Calculated properties

[DFT (r2SCAN)] wurtzite GaN containing 16.7 at.% lanthanum relative to total cations, (0001) thin film under -1% biaxial strain, one quasirandom Ga40La8N48 supercell (remark: not checked against measurements): longitudinal wave velocity along the c axis at constant electric displacement = 6.90 km/s
[scalar-relativistic ωB97M-V] isolated Cr⁰–Se⁰ atom pair, lowest-lying state found, measured from the free-atom dissociation limit (remark: not checked against measurements): two-body interaction energy at 2 Å separation = -2.045 eV
[HSE06-D3//r²SCAN+rVV10] GeBr4 adsorbed on hydroxylated α-cristobalite SiO2(101) with 4.9 single Si–OH groups per nm², intact molecule, surface coverage 0.61 nm^-2 (remark: the same calculation in r2SCAN+rVV10 missed its lab check): adsorption energy, negative when adsorption is favourable = -0.68 eV
[harmonic transition-state theory on r²SCAN+rVV10//rev-vdW-DF2] reaction Ru(cymene)(tmm)* → Ru(cyclo[C(C(CH3)2)CHCHC(CH3)CHCH])(tmm)* + H* on Ru(0001) precovered with 5.0 H per nm², 1.59 nm² cell, cymene: p-cymene, tmm: trimethylenemethane (remark: the same calculation in rev-vdW-DF2 missed its lab check on clean surfaces' barriers; the search may have missed a lower arrangement of the layer; any barrier to entering the layer is left out; may be too fast, as any rise to the separated fragments isn't counted): log10 of the reactive sticking coefficient at 300 °C, neglecting site blocking by the layer = 0.0
[PBE0-D3(BJ)] gas-phase reaction TeF → Te + F (remark: spin-orbit coupling is treated only roughly): bond dissociation enthalpy (BDE) at 298 K = 338.8 kJ mol⁻¹, reaction entropy at a temperature of 298 K and a pressure of 1 bar = 100 J/(mol K)
[LC-ωPBE] Si dangling bond (three Si back bonds) near the interface of HfO2/SiO2/Si(001), 0.6 Å into the Si from interface 4, the lower (001) face of Si against SiO2, total charge 0, reaction: Si• + HF → Si-F + H (remark: one path at one site in one model; the released atom ends up bonded, not free; the reactants have a lower arrangement; not checked against measurements): forward activation energy = 1.64 eV, reaction energy (negative = exothermic) = 0.13 eV
[r²SCAN+rVV10 on rev-vdW-DF2 geometries] clean monoclinic HfO2(001), ordered monolayer of the sulfonic acid C18H38O3S (R-SO3H → RSO3* + H*, R = octadecyl, H* on a surface anion), molecules packed at 2.53 per nm², 2 to a cell (remark: not checked against measurements; includes a rearrangement of the surface): ΔE_rxn per molecule (vs uncoated surface + gas, negative if favourable) = -4.69 eV
[r²SCAN+rVV10//rev-vdW-DF2] the reaction SiH2F2* → SiH2F* + F* on Mo(110) (remark: not checked against measurements): reaction energy for separately adsorbed reactants and products = 0.00 eV
[r²SCAN-D4//ωB97X-D3(BJ)] dissociative electron attachment to gas-phase InH2(PH3) producing InH2⁻ and PH3 (remark: not checked against measurements): reaction threshold energy from thermochemistry at 0 K = -0.91 eV
[LAK on r²SCAN geometries] amorphous indium gallium zinc oxide with an atomic ratio of In:Ga:Zn = 3:1:2, Zn atom (bonded to 4 O at 1.89 to 2.08 Å), quenched structure 2, no defects (remark: such values missed their lab check; a learned potential made the glass): QCC C_Q for Zn-67 = -23.6 MHz
[r²SCAN+rVV10//rev-vdW-DF2] the reaction RhCl(CO)2* → RhCl(CO)* + CO* on Rh(111) (remark: the same calculation in rev-vdW-DF2 missed its lab check; the slab's lower magnetic state isn't used): forward barrier Ea,fwd, referenced to the adsorbed reactant = 0.31 eV, energy of the activated complex relative to the reactant in the gas phase = -3.82 eV
[rev-vdW-DF2] 1L PtSe2 on 1L ZrS2 with parallel alignment and AbC-AbC stacking order, sites labeled bottom to top, uppercase for anions and lowercase for cations, strained to the same lattice parameter (remark: not checked against measurements): VB edge position relative to E_vac on the upper side = -5.789 eV, CBM energy referenced to the top-surface vacuum level = -5.443 eV
[PBE0-D3(BJ)//ωB97X-D3(BJ)] intermediate complex in the gas-phase oxidative addition reaction of Ru(CH2CHCHCH2)(CO)2 with SiH2Cl2 yielding RuH(CH2CHCHCH2)(SiHCl2)(CO)2, 2S+1 = 1, both reactant-side and product-side bonds present (remark: not checked against measurements): ΔH_298 with respect to the isolated reactants = -136.4 kJ mol⁻¹
[scalar-relativistic PBE0] an isolated pair of neutral Fe and Te atoms, lowest electronic state found, relative to the separate atoms (remark: not checked against measurements): two-body interaction energy at 0.7 Å separation = 644.5 eV, two-body interaction energy at 0.8 Å separation = 397.8 eV, two-body interaction energy at 0.9 Å separation = 253.2 eV, two-body interaction energy at 1 Å separation = 162.6 eV, two-body interaction energy at 1.1 Å separation = 103.2 eV, two-body interaction energy at 1.2 Å separation = 66.22 eV
[r²SCAN-D4//ωB97X-D3(BJ)] the gas-phase dissociative ionization e⁻ + Sb(CF3)3 → Sb(CF3)2⁺ (rearranged) + CF3 + 2 e⁻ (remark: not checked against measurements): reaction threshold energy from thermochemistry at 0 K = 10.75 eV
[DFT (r2SCAN)] substitutional N at the O site in amorphous InGaZnO4 quenched at 3 K/ps, defect charge -1, nitride anion with one Ga–N bond of 1.84 Å and three Zn–N bonds of 1.92, 1.96 and 1.97 Å (remark: a learned potential made the glass): wavenumber of the highest harmonic normal mode of the defect in a frozen host = 740 cm⁻¹, Bader charge on that N atom = -1.56 e
[r²SCAN+rVV10] atomic O adsorbed on fluorinated α-Al2O3(1-102), with 8.2 terminal F and 8.2 bridging F per nm², 0.82 adsorbates per nm² (remark: the gap nearly closes, so it's sensitive to the cell and method; the surface is metastable, as it has a lower form; a bond of the surface opens): shortest O-Al bond length between adsorbate and surface = 1.75 angstrom
[ωB97M-V//ωB97X-D3(BJ)] gas-phase dissociative electron attachment e⁻ + Mo(O)MeCl → MoOCl + CH3⁻ (remark: not checked against measurements): reaction threshold energy from thermochemistry at 0 K = 2.76 eV
[scalar-relativistic MP2] isolated Os⁰–Pt⁰ atom pair, lowest-lying state found, measured from the free-atom dissociation limit (remark: not checked against measurements): two-body interaction energy at 0.45 Å separation = 7773.2 eV, two-body interaction energy at 0.5 Å separation = 5431.4 eV, two-body interaction energy at 1 Å separation = 311.5 eV
[hybrid DFT (HSE06)] wurtzite AlN, N on the Al site (N(Al)), μ_tot(q = -2) = 2 μB, μ_tot(q = -3) = 1 μB, q = -3 in a metastable atomic configuration: (-2/-3) level relative to the valence band maximum = 4.12 eV, (-2/-3) level's depth below the conduction band minimum = 1.48 eV
[LDA on rescaled PBEsol geometries] NiSi2, (021) surface plane, fluorite structure, unreconstructed, terrace ending in a whole Si-Ni-Si layer, vicinal to (111), third lowest-energy edge termination in PBEsol at midway chemical potentials, whose least coordinated atom is Si with 4 neighbours, stoichiometric (remark: not checked against measurements): workfunction = 5.0 eV
[r²SCAN+rVV10//rev-vdW-DF2] CuAl [No. 12], (100) surface plane, outer planes as cut: Cu/Cu/Al/Al at depths of 0.0/0.2/1.0/1.3 Å, axes: 12.1 × 4.1 × 6.9 Å (remark: not checked against measurements): workfunction = 4.2 eV
[r²SCAN+rVV10] NH2/NH-terminated β-Si3N4(0001) (6.0 NH2/nm², 6.0 NH/nm²), etch step (*N)2(*NH)SiF + H2S(g) → (*N)2SiF(SH)···*NH2 (H2S adding across the Si-N back bond (to *NH)), 1.50 nm² surface cell: calculated pre-reaction bandgap of the thin slab with surface states = 3.86 eV, calculated electronic gap of the thin slab model with surface-bound products, counting surface states = 3.90 eV
[RPBE] SiH3Cl on clean NiSi(010) (Pnma setting, b the shortest axis), coverage 0.89 per nm², reacted: split into SiH3 (on Ni and Si) and Cl (on Si), 1 Si-Cl bond opened (remark: not checked against measurements; the thin slab distorts; the surface is metastable, as it has a lower form; other products may be lower): adsorption energy of the reacted state relative to the gas-phase molecule (negative if exothermic) = -0.89 eV
[DFT (r2SCAN)] Mg at the Σ13 (320)[001] symmetric tilt grain boundary in fcc Cu, substituting on the most open Cu site, one solute atom per 0.69 nm² (remark: this method missed its lab check): ΔE_seg (bulk Cu substitutional reference, negative = exothermic segregation) = -0.72 eV
[r²SCAN ΔSCF on r²SCAN+rVV10 geometries] bare Co(0001), P atom (in PH2; bonded to 2 H, and to 3 Co of the surface) of reacted PH3 (split into PH2 (on Co) and H (on Co)), coverage 1.19 per nm² (remark: not checked against measurements; other products may be lower): ΔBE(P 2p3/2) vs. P bonded to 3 H in gas-phase PH3, after adding the work function Φ of the adsorbate-free surface = -2.60 eV, initial-state P 2p3/2 CLS vs P bonded to 3 H in PH3(g), after adding Φ of the adsorbate-free surface = 1.62 eV, screening contribution to the P 2p3/2 binding energy shift with respect to P bound to 3 H in gaseous PH3, with the work function of the adsorbate-free surface added = -4.22 eV
[B2GP-PLYP-D3(BJ)//ωB97X-D3(BJ)] gas-phase dissociative ionization e⁻ + PtMe3 → PtMe2⁺ + CH3 + 2 e⁻ (remark: not checked against measurements): reaction threshold energy from thermochemistry at 0 K = 9.63 eV
[ωB97M-V//ωB97X-D3(BJ)] gas-phase dissociative ionization e⁻ + SiH2(nPr) → SiH(nPr)⁺ + H + 2 e⁻ (remark: not checked against measurements): reaction threshold energy from thermochemistry at 0 K = 10.60 eV
[DFT (r2SCAN)] polar orthorhombic (Pca21) HfO2 with Zr on 75% of the cation sites, with the dopants filling adjacent cation planes in turn, normal to the polar phase's c axis, stress-free, Zr24Hf8O64 cell, uniform polarization reversal with the polar and spacer layers swapping roles (remark: not checked against measurements): reaction energy of polarization switching, E_final − E_initial, without dopant rearrangement = 0.0 meV per formula unit, ferroelectric polarization Ps along c, half of the total reversal 2P_s = 51.8 μC/cm²
[DFT (r2SCAN)] H interstitial in amorphous In-Ga-Zn-O (In:Ga:Zn = 5:1:6) (remark: a learned potential made the glass; not checked against measurements; the RPA puts such levels lower in energy; some of its traps are shallow in r2SCAN, and may ionise in a larger cell): standard deviation of the (+1/-1) charge transition level over sites = 0.21 eV, standard deviation of the (+1/-1) charge transition level over sites, after any downhill hop in each charge state = 0.20 eV
[hybrid DFT (HSE06)] zinc-blende AlAs [F-43m], Ru on Al's site: maximum stable charge state, q_max = 1 e
[r²SCAN+rVV10] CO2 adsorbed on W(110), with half a layer of O in threefold hollows (2×1), coverage 0.88 per nm², intact (remark: a lower site may have been missed): deformation energy of the substrate = 0.25 eV, deformation energy of the adsorbate = 4.55 eV, adsorbate-slab interaction energy, excluding deformation energies = -5.50 eV, adsorption energy contribution from nonlocal vdW correlation = -0.29 eV, zero-point vibrational energy difference upon adsorption = -0.02 eV, highest normal-mode wavenumber of the adsorbate in the harmonic approximation = 1795 cm⁻¹